Computed values

crystal; space group; system; functional; mean bond length d_B–As from the defect B to its 4 nearest As atoms (64-atom host supercell, 1×1×1 k-mesh) [Å]
zinc blende GaAs; F-43m; B_Ga-Sn_Ga associate, charge state +1, Cs symmetry; HSE06 at r2SCAN's lattice; 2.163